{"formula": "SbOCl2Br", "sg": "C2/m", "xc": "vdW-DF-C09", "wavenumber of the lowest-lying optical phonon at the Brillouin zone centre (negative if imaginary) [1/cm]": 37.90}
{"formula": "LaPt2Ga", "sg": "R-3m", "xc": "PET-OMAD-S (machine-learned potential)", "wavenumber of the lowest-lying optical phonon at the Brillouin zone centre (negative if imaginary) [1/cm]": 62.54}
{"formula": "CaIn2PbBr6", "sg": "R3", "xc": "SevenNet-0 (machine-learned potential)", "wavenumber of the lowest-lying optical phonon at the Brillouin zone centre (negative if imaginary) [1/cm]": 25.35}
{"formula": "intermetallic ZrPtCuAl", "sg": "#216", "xc": "MACE-MPA-0 (machine-learned potential)", "wavenumber of the lowest-lying optical phonon at the Brillouin zone centre (negative if imaginary) [1/cm]": 92.36}